Computed values

krypton [Im-3m] by DFT-LDA -> electron effective mass 0.40 m_e [expt.: Kr (solid, Fm-3m): electron mass = 0.5 m_e (from Wannier series of methyl iodide impurity, impurity absorption spectra)]
ZrTi5Sn2O [Cm] by SevenNet-0 (machine-learned potential) -> shear modulus (Hill average) 25.92 GPa, Young's modulus (Hill average) 72.38 GPa, Poisson's ratio (Hill average) 0.396, longitudinal speed of sound in a polycrystal 4.860 km/s, transverse speed of sound in a polycrystal 2.015 km/s, elastic Debye temperature 264.6 K
HfNbSbZr [I4/mmm], keeping the ZrTiNbSb lattice by DFT (PBEsol) -> density of states within about 0.2 eV of the Fermi level 0.580 states/eV per atom
MnO3Zn2 [P-3m1] by rigid-ion Morse (force field) -> elastic constant C44 95.27 GPa, Poisson's ratio (Hill average) 0.256, longitudinal speed of sound in a polycrystal 6.627 km/s, transverse speed of sound in a polycrystal 3.797 km/s, elastic Debye temperature 590.2 K